{"compound": "K2MgZnF6", "space_group": "Fm-3m", "method": "r²SCAN+D3(BJ)", "theoretical maximum bandgap in the neighbourhood of the Fermi energy [eV]": 6.560, "theoretical E_LUMO − E_HOMO [eV]": 6.560}